Mn2NiPt9 (space group P-3m1)
functional: PBEsol
calculated band gap: 0.0 eV